Computed values

When an ordered monolayer of the silanetriol C7H10O3Si (O-H* + R-Si(OH)3 → O-Si(OH)2R* + H2O, R = benzyl) on β-Si3N4(0001) surface with 6.0 OH/nm² and 6.0 NH/nm² (4 molecules per nm², 2 per cell) is calculated with rev-vdW-DF2 (remark: this kind of calculation missed its lab check; such changes were mostly too negative; the silanes aren't cross-linked), the Φ_coated − Φ_uncoated (step in E_vac at zero band bending) is -1.18 eV.
When a nearest-neighbor Mg_Al–H_i pair in alpha-alumina (space group No. 167) (net spin 2 μB at charge +2 and 1 μB at charge +1) is calculated with DD-r²SCAN + one-dimensional multiphonon theory with HSE06 coupling (remark: it has rearranged away from the named sites; one charge is never the lowest (negative U); such values missed their lab check badly, and real capture can be far faster), the σp (direct multiphonon, 300 K, q = +1) is 1.7e-17 cm².
We ran r²SCAN+rVV10 on the reaction O-H* + In(acac)3 → O-In(acac)2* + Hacac (first ligand exchange) on α-cristobalite SiO2(101) with 4.9 single silanols per nm² (1.63 nm² cell) and found that its ZPVE correction to ΔE‡ referenced to the adsorbed reactants is -0.11 eV, its ZPE(TS) − ZPE(separated reactants) is -0.10 eV, its zero-point energy correction to the adsorption energy before reaction is 0.01 eV and its change in zero-point energy from isolated reactants to isolated products is 0.00 eV.
We ran harmonic transition-state theory on RPBE//rev-vdW-DF2 on the reaction Hf(CH3O)(MeCp)2(NH)* + H* → Hf(MeCp)2(NH)* + CH3OH* on Hf/N-terminated HfN(100) (remark: an adsorbate's ring lies on the surface, and has nearly left its metal; a much lower path may exist; only an estimate, as no saddle converged) and found that its lg(k_rev/s⁻¹) at 300 °C, site-normalised, unit coverages is 6.0.
When S substituting for Cu at the coincidence interface of Al-terminated θ-CuAl2(001) with N-terminated WC-type TaN(0001) (one solute atom per 1.08 nm², matched at 3:15 surface cells, rotated by 15°, TaN strained by 0.1% and -3.7%) is calculated with DFT (PBEsol) (remark: the same calculation in r2SCAN missed its lab check; an idealized interface, with no sites tried inside the TaN; the conductor would break within itself first; the fracture surfaces are metastable), the free-surface minus interface segregation energy per solute atom (Rice-Wang, negative = embrittling), with the solute on the CuAl2 fracture surface is -0.90 eV.
When a surface W atom (bonded to 10 W, and to 3 C of the adsorbate; 0.1 Å above the adsorbate-free surface's top heavy atom) beside intact adsorbed benzaldehyde on bare W(110) (coverage 0.88 per nm²) is calculated with RPBE ΔSCF on r²SCAN+rVV10 geometries (remark: its lab check passed, but had no case like this), the W 4f7/2 core-level binding energy relative to EF (calibrated against one experimental peak) is 31.26 eV and the W 4f7/2 binding energy shift relative to the substrate peak is -0.13 eV.
When an ordered monolayer of the carboxylic acid C11H5F17O2 (R-COOH → RCOO* + ½ H2, R = 1H,1H,2H,2H-perfluorodecyl) on clean RuAl(110) (2.28 molecules per nm², 2 per cell) is calculated with rev-vdW-DF2 (remark: this kind of calculation missed its lab check; r2SCAN+rVV10's magnetism here may be an artefact; such tilts were far too large), the mean chain tilt from the substrate normal is 56.5 degrees.
When a C atom (in C4F3; bonded to F and C, and to O of the surface; C-F 1.33 Å, C-C 1.46 Å, C-surface O 1.21 Å) of reacted hexafluorobutadiene (split into 3 × F (on La) and C4F3 (on La and O)) on bare hexagonal La2O3(0001) surface (coverage 0.83 per nm²) is calculated with r²SCAN ΔSCF on r²SCAN+rVV10 geometries (remark: its lab check passed, but had no case like this; other products may be lower; a little less sure, as it converged slowly), the C 1s BE (vs. E_vac of the adsorbate-free surface, one-point calibration to experiment) is 294.21 eV.
We ran detailed balance with unit sticking on r²SCAN+rVV10//rev-vdW-DF2 on Al(CH3CH(CH2)CH3)2(MeCp) adsorbed on Al-terminated D023-ZrAl3(110) (remark: the same calculation in rev-vdW-DF2 missed its lab check on binding energies) and found that its base-10 logarithm of the desorption rate constant in s⁻¹ at 200 °C is 5.6, its base-10 logarithm of the desorption rate constant in s⁻¹ at 300 °C is 8.0 and its base-10 logarithm of the desorption rate constant in s⁻¹ at 400 °C is 9.6.
We ran DFT (r2SCAN) on a vacancy of O next to a vacancy of O in HfSiO4 (space group I41/amd) (charge -2) (remark: such values missed their lab check) and found that its O 1s binding energy shift from the defect-free crystal in the initial-state approximation, for one atom 2.3 Å from the defect centre (lower value of 2 site types at this distance) is -0.86 eV, its initial-state O 1s core-level binding energy shift relative to the pristine crystal for an atom 2.3 Å from the defect center (higher value of 2 inequivalent site types at that distance) is -0.18 eV, its O 1s EB(defective) − EB(pristine) in the initial-state picture for an atom 2.8 Å from the defect centre is -0.98 eV, its O 1s EB(defective) − EB(pristine) in the initial-state picture for an atom 3.0 Å from the defect centre is -0.86 eV, its O 1s binding energy shift from the defect-free crystal in the initial-state approximation, for one atom 3.1 Å from the defect centre (lower value of 2 site types at this distance) is -0.89 eV and its initial-state O 1s core-level binding energy shift relative to the pristine crystal for an atom 3.1 Å from the defect center (higher value of 2 inequivalent site types at that distance) is -0.59 eV.
We ran rev-vdW-DF2 on Al(N(CH3)2)3 adsorbed on Al/Sc-terminated Al3Sc(111) precovered with 5.4 I per nm² (2.03 nm² cell) (remark: a rough estimate, and no saddle) and found that its barrier to passage of the molecule through the surface layer, measured from the gas phase is 0.28 eV.
We ran r²SCAN+rVV10 on non-polar orthorhombic (Pbcn) HfO2 with Ce on 12.5% of the cation sites (clamped to the polar phase's (111) plane at +2% biaxial strain, in its own lowest orientation, one quasi-random Hf28Ce4O64 cell) and found that its volume per cation site is 36.57 Å^3 and its mean in-plane stress (tensile positive) is 3.5 GPa.